Crystal  Space group  Case  Functional  Remark  Result
hexagonal NaS2Sc  P6_3/mmc, No. 194  -  revM06  -  computed band gap Eg 4.30 eV
trigonal Co2Fe3Pt  P-3m1, No. 164  -  EAM (force field)  -  lowest optical phonon frequency at Γ (imaginary shown as negative) 120.9 1/cm
orthorhombic C6H2Br2N2O  P2_12_12_1, No. 19  under 1 GPa  OFR2  doubtful  hole effective mass (harmonic mean over directions) 5.749 m₀
tetragonal ordered AlP0.4As0.2Sb0.4  I-4m2, No. 119  -  PET-OMAD-S+D3(BJ) (machine-learned potential)  without LO-TO splitting  highest phonon wavenumber at q = 0 (without LO–TO splitting) 424 1/cm
hexagonal MoN6TaW4  P-6m2, No. 187  (11-20) in-plane biaxial strain of +1.5%  r²SCAN  -  density of states within about 0.4 eV of the Fermi energy 0.487 states/eV per atom; elastic strain energy 10.56 meV atom⁻¹; average in-plane stress (σxx + σyy)/2 (tensile > 0) 11.00 GPa
Ga5AlB2N8  P3m1  -  r²SCAN  -  electron effective mass 0.31 m₀
tetragonal Cu8IrNi2Ru  I4/mmm, No. 139  -  GGA-PBEsol  -  lowest optical phonon frequency at Γ (imaginary shown as negative) 82.01 1/cm
rhombohedral CuNbS3  R-3, No. 148  -  r²SCAN  -  E_f -0.81 eV per atom